compound; space group; functional; remark; result
CoCu2Ni6; P-6m2; r2SCAN; -; net moment 0.6 μB/atom
AgGaSeTe; Cc; r2SCAN+rVV10; -; "hole mass (at 22° from the normal to the ab plane) 0.20 m_e; hole mass (along b) 0.66 m_e; hole mass (at 22° from a) 0.78 m_e"
ZrTiN; Pmmn; r2SCAN; -; "unscreened plasma energy of free electrons 3.89 eV; least unscreened plasma energy over polarisations 3.19 eV; lowest plasmon 6.03 eV; plasmonic quality −ε1/ε2 at 633 nm 0.05; sunlight absorbed by an opaque piece 44 %; daylight through a 10 nm film 24 %"
Mg2TiTa2O8; C2/c; r2SCAN+U; -; Curie Weiss temperature -113 K
BaLa3Ni2O8; Amm2; r2SCAN+U; -; calculated band gap 0.6 eV
LaP3Sc2; P-3m1; r2SCAN; -; energy of formation -1.7 eV/atom
Na2S; P63/mmc; r2SCAN+SOC; -; r2SCAN gap with the coupling 2.48 eV
C13H14N2O2S; P21; r2SCAN+rVV10; -; "electrons per atom (filled shells, N 2p) 3.2; band centre from the valence band top (filled shells, N 2p) -4.65 eV; electrons per atom (filled shells, S 3p) 1.6; band centre from the valence band top (filled shells, S 3p) -6.85 eV"
Au3InLa2Zn4; P-4m2; r2SCAN; -; "interband ε2 (3 eV) 9.0; interband ε2 (5 eV) 7.9"
MgCd2NpO6; P21/c; r2SCAN shifted to the HSE06 gap; -; "refractive index at long wavelengths 2.12; electronic permittivity 4.49; refractive index at 589 nm 2.18; birefringence at long wavelengths 0.041; birefringence at 589 nm 0.043; Abbe number 25"
Co2La8N; C2/m; r2SCAN; -; "plasma frequency 2.03 eV; rms Fermi velocity 2.33 ×10⁵ m/s; resistivity times mean free path 30.4 ×10⁻¹⁶ Ω m²; lowest plasma frequency 1.73 eV; highest plasma frequency 2.43 eV; resistivity times mean free path along best axis 22.4 ×10⁻¹⁶ Ω m²"
AlCa3GaSn2; Imm2; r2SCAN; -; energy of formation -0.6 eV/atom
AcCsO6Te2; C2/c; r2SCAN; -; energy of formation -2.0 eV/atom
AuSb3Ti5; P63/mcm; r2SCAN; metallic, and in good metals electrons carry most of the heat; "bulk over shear modulus 1.86; longitudinal sound speed 5.21 km/s; transverse sound speed 2.91 km/s; mean sound speed 3.24 km/s; Debye temperature 366 K; minimum lattice thermal conductivity 0.88 W/(m K)"
AlInP2Se8; P222; r2SCAN+rVV10; elastically unstable; "elastic constant (C44) 2.1 GPa; elastic constant (C55) 8.4 GPa; elastic constant (C66) -0.8 GPa"
InPaPd6; P4/mmm; r2SCAN; -; "interband ε2 (3 eV) 18; interband ε2 (5 eV) 10"
CGe2Mn2ScY; Cm; r2SCAN; -; net moment 0.0 μB/atom
Br5CdK2Li; Cmc21; r2SCAN+rVV10 shifted to the HSE06 gap; -; "refractive index at 589 nm (along a) 1.82; refractive index at 589 nm (along b) 1.83; refractive index at 589 nm (along c) 1.80"
HfLa4N5; I4; r2SCAN; -; "colour CIELAB (L*) 54; colour CIELAB (a*) -1; colour CIELAB (b*) -3; colour CIELAB (C*) 4"
AgAl3La4; P4/mmm; r2SCAN; -; "states at the Fermi level per eV per atom of its element (La 5d) 0.66; states at the Fermi level per eV per atom of its element (La 4f) 0.074; states at the Fermi level per eV per atom of its element (Ag 4d) 0.051; states at the Fermi level per eV per atom of its element (Al 3p) 0.33"
BaGe5; Imma; r2SCAN; -; resistivity times mean free path along worst axis 110 ×10⁻¹⁶ Ω m²
P10RaSi7; P1; r2SCAN; -; "energy above hull 0.0 meV/atom; cohesive energy 4.14 eV/atom; density 3.23 g/cm³; formation energy with spin-orbit coupling -0.362 eV/atom"
Ir4Mg3Zr; P4/mmm; r2SCAN; -; "interband ε2 (0.5 eV) 30; interband ε2 (0.75 eV) 26; interband ε2 (1 eV) 17; interband ε2 (1.25 eV) 13; interband ε2 (1.5 eV) 13; interband ε2 (2 eV) 24"
NiRhSe6; P-1; r2SCAN; -; "gap slope with pressure -111 meV/GPa; calculated gap slope with log volume 2.53 eV; log moment slope with log volume 0.91; hydrostatic bulk modulus 22.7 GPa"
HfMnTi4; C2/m; r2SCAN; -; "mean Bader basin volume (Hf) 19.1 Å³; mean Bader basin volume (Ti) 14.4 Å³; mean Bader basin volume (Mn) 23.0 Å³"
In3NiSn2Y3; P-62m; r2SCAN; -; volume 24 Å³/atom
Bi2Li3NdS6; C2/m; r2SCAN; 4f levels left out; calculated least direct gap 2.60 eV
AsAu3Cs4; Pmm2; HSE06; -; "calculated least direct gap 0.32 eV; calculated band gap with spin-orbit coupling 0.18 eV; calculated least direct gap with spin-orbit coupling 0.39 eV"
CaGe2NiRu; I-4m2; r2SCAN; metallic, and in good metals electrons carry most of the heat; "electronic thermal conductivity by Wiedemann Franz at 300 K 46 W/(m K); bulk over shear modulus 1.69; longitudinal sound speed 5.35 km/s; transverse sound speed 3.08 km/s; mean sound speed 3.42 km/s; Debye temperature 395 K; minimum lattice thermal conductivity 0.96 W/(m K)"
BrCPr2; P63/mmc; r2SCAN; -; "elastic constant (C11) 124 GPa; elastic constant (C12) 43.0 GPa; elastic constant (C13) 42.5 GPa; elastic constant (C33) 118 GPa; elastic constant (C44) 40.8 GPa"
Ti2Au2Ga; Cmmm; r2SCAN; -; calculated band gap with spin-orbit coupling 0.00 eV
CeLiN3Zr; P21/m; r2SCAN; -; "nearest neighbours (Li–N) 2.01 Å; nearest neighbours (Zr–N) 2.12 Å; nearest neighbours (Ce–N) 2.21 Å"